Computed values

Compound; Symmetry; System; Method; Remark; Ionization potential [eV]
Sr₂ZnPAs; -; (100) slab, thickness t ≈ 14 Å (ordered-cell indices); PBEsol; -; 3.09
tetragonal tricalcium aluminate; #139; (101) surface, slab thickness = 3.6 Å; LDA; -; 5.83
orthorhombic NaCN₄H₃O; #51; freestanding sheet, layer count 1; r²SCAN; -; 6.77
monoclinic HfO2; P21/c; (110) surface, 10.8 Å film; PBEsol; -; 5.93
TlCuHfS3; Cmcm; (110) surface, 3.5 Å film; r²SCAN; -; 4.54
scheelite-type barium molybdate; -; (001) surface, slab thickness = 12.6 Å; r²SCAN; -; 7.14
rhombohedral CdInSbS; #160; (112̄0) surface, slab thickness = 11.0 Å; PBEsol+D3(BJ); -; 4.87
hexagonal rubidium nickel tribromide; #194; (101̄0) surface, slab thickness = 6.3 Å; r²SCAN; not the ground state; 5.47